- ZnO (P63mc) with Mo on 6.25% of the Zn sites (2.6×10²¹ cm⁻³), periodic array of neutral dopants, at the undoped r2SCAN lattice, site symmetry m, no spin-orbit coupling: LAK on r²SCAN geometries (remark: not checked against measurements; another form is close in energy, and other methods may prefer it) mean energy of the lowest minority-spin Mo d level in the conduction band (above the valence band edge) 3.97 eV, bottom of the lowest minority-spin Mo d level in the conduction band (above the valence band edge) 3.69 eV, top of the lowest minority-spin Mo d level in the conduction band (above the valence band edge) 4.19 eV, filling of the lowest minority-spin Mo d level in the conduction band 0.0 %, share on Mo of the lowest minority-spin Mo d level in the conduction band 69 %